First-principles data

Formula & Symmetry & experiment & Method & Remark & Energy of formation [eV per atom] \\
\hline
Ag$_2$ZnSnS$_4$ (AZTS) & I$\bar{4}$ & - & r2SCAN+SOC & - & -0.52 \\
SbAl3As4 & P3m1 & - & HSE06 & - & -0.31 \\
AuCu2PS4 & I-42m & - & r2SCAN & - & -0.27 \\
Ba$_2$SrAu$_3$O$_6$ & C2/m & - & PBEsol & - & -1.41 \\
BaSrZnCd$_3$Al$_2$Si$_2$ & P1 & - & mBEEF & doubtful: it includes the strain energy of another functional's geometry & -0.26 \\
Y$_4$Se$_3$O$_4$ & Amm2 & - & OFR2 & - & -2.98 \\
Ba$_4$Zn$_2$Bi$_3$P & Cm & - & rSCAN & doubtful: it includes the strain energy of another functional's geometry & -0.92 \\
RbLiHgTe$_2$ & Cmme & - & PBEsol & - & -0.70 \\
ordered Hf$_{0.5}$Zr$_{0.5}$Pd$_2$ & F$\bar{4}$3m & - & HSE06 & doubtful: it includes the strain energy of another functional's geometry & -0.57 \\
MgPdO$_3$ & P6$_3$22 & - & SevenNet-l3i5 (machine-learned potential) & - & -1.14 \\
Li₂ZnSnSTe₃ & Cm & - & r2SCAN & - & -0.75 \\
In$_4$AlP$_3$As$_2$ & R3m & - & PET-MAD-S 1.6 (machine-learned potential) & - & -0.42 \\
Sc$_2$NbGaC & P4/mmm & - & BEEF-vdW & - & -0.52 \\
Tl$_3$InP$_2$Bi$_2$ & C2 & - & r2SCAN+D3(BJ) & - & 0.12 \\
BaTe (barium monotelluride) & P6$_3$/mmc & BaTe (Fm-3m): formation enthalpy = -269.6 kJ/mol & MS-PBEl & - & -1.85 \\
Cs$_2$HgBr & Cmcm & - & PET-MAD-S 1.6 (machine-learned potential) & - & -1.16 \\